Calculated properties

Sr-Pd-Ag compound Sr5PdAg2 (space group Pbam, no. 55)
functional: DFT-r2SCAN
orbital-resolved DOS at EF for Sr 4d (eV⁻¹ per Sr atom): 0.66
orbital-resolved DOS at EF for Pd 4d (eV⁻¹ per Pd atom): 0.048
orbital-resolved DOS at EF for Ag 4d (eV⁻¹ per Ag atom): 0.023

TiIrPtZn (space group F-43m)
functional: DFT-r2SCAN
orbital-resolved DOS at EF for Ti 3d (eV⁻¹ per Ti atom): 0.92
orbital-resolved DOS at EF for Ir 5d (eV⁻¹ per Ir atom): 0.83
orbital-resolved DOS at EF for Pt 5d (eV⁻¹ per Pt atom): 0.73
orbital-resolved DOS at EF for Zn 3d (eV⁻¹ per Zn atom): 0.009